First-principles data

Within r2SCAN+rVV10, InGaPAs [P-4m2] ((2+2) SL) is found to have a volume of 23.9 Å³ per atom.

Y2PtAuZn2 [P4mm] (1 + 1 superlattice) was studied in PBE, where its theoretical electronic band gap equals 0.00 eV.

Mn₂NiCuBi₂ [P-4m2] was studied in PBEsol, where its net magnetization equals 1.45 μ_B/atom.

Within MS2, TiRuPtCu [Pmmm] (remark: doubtful) is found to have an average DOS within approximately ±0.4 eV of the Fermi level of 0.664 states/eV per atom.

Ti₂Mo₂CN₃ [P3m1] was studied in PBE (remark: doubtful), where its net magnetization equals 0.14 μ_B/atom.

Within PBEsol, Mg₂ZnCdTe₄ [P-4m2] ((1+1) SL) is found to have an E_f of -0.59 eV per atom.

Within HSE06@PBE, an ultrathin sheet of WSeTe (bilayer, 180° twist, Se above a hollow site) is found to have a theoretical electronic band gap of 1.37 eV.

orthorhombic PdGe was studied in PBE, where its E_f equals -0.46 eV per atom.

Ta₂MoCo [Fm-3m] was studied in revPBE, where its average DOS within approximately ±0.4 eV of the Fermi level equals 0.682 states/eV per atom, its spin polarization near the Fermi level equals 32.64 % and its largest on-site spin moment equals 1.003 Bohr magnetons.

InSb was studied in AM05, where its bulk elastic modulus equals 42 GPa. In experiments on it, the bulk modulus is 47.4 GPa (zincblende).

Within PBEsol, ScAlB2N4 [P3m1] (2 + 2 superlattice) is found to have an E_f of -0.92 eV per atom.

Within PBEsol, NaAgCl2 [Pmmm] (3 + 3 superlattice) is found to have a crystal density of 3.985 g/cm^3, a mean nearest-neighbour (NN) spacing of 2.735 angstrom, a cell length a of 3.942 angstrom, a b-axis lattice constant of 5.524 angstrom, a lattice constant c of 11.58 angstrom and a mean interatomic distance between sodium and its 6 nearest neighbouring atoms of 2.784 angstrom.

SrMg₂N₂ [P-3m1] was studied in PBE, where its E_f equals -0.70 eV per atom.

Within PBE, LaYGe₄ [P6/mmm] ((1+1) SL) is found to have an average DOS within approximately ±0.4 eV of the Fermi level of 0.502 states/eV per atom.

Within LDA, Ti₄CN [I-4m2] is found to have a volume of 12.4 Å³ per atom.

Within PBE, Ge2SnSiO8 [P1] (1 + 1 superlattice) (remark: doubtful: it includes the strain energy of another functional's geometry) is found to have an E_f of -1.77 eV per atom.